Calculated properties

* BaPtCuZn (R3m): r2SCAN density of states at the Fermi level 0.40 per eV per atom